Compound  Symmetry  Functional  Result
magnesium phosphide (MgP2)  Pna21  r2SCAN  a 9.832 Å; unit-cell edge length b 5.362 Å; lattice constant c 5.230 Å; density ρ 2.078 g/cm3; mean nearest-neighbor separation 2.290 Å; average distance between P and its 2 nearest neighbours 2.187 Å
ZrTa3Pt2Ge4  Cm  r2SCAN  Θ_D (elastic) 247.3 K